Q: What does RPBE on r2SCAN geometries give for solute Ni atoms in cubic hafnium(III) nitride (space group #225) (rich limits set by the pure elements or spontaneous vacancies, ignoring other compounds) (remark: the same calculation in r2SCAN missed its lab check)?
A: The equilibrium activation energy for diffusion by the Hf vacancy mechanism, relative to its most stable site (Hf-rich limit) is 4.16 eV, the equilibrium Ea for N-vacancy-assisted diffusion from the ground-state site, Hf-rich is 2.96 eV, the equilibrium Ea for Hf-vacancy-assisted diffusion from the ground-state site, N-rich is 2.64 eV and the equilibrium activation energy for diffusion by the N vacancy mechanism, relative to its most stable site (N-rich limit) is 4.51 eV.